First-principles data

rev-vdW-DF2 predicts that interstitial silicon just below the aluminum-terminated (110) surface of Al₃Ta (1.4 Si atoms/nm², most stable site 2.15 to 5 Å deep) (remark: this method missed its lab check on pure metals; metastable, as a structure with a displaced host atom lies over 1 eV lower; reference state: metastable, as a structure with a displaced host atom lies lower) has an energy relative to adsorbed Si of 2.62 eV.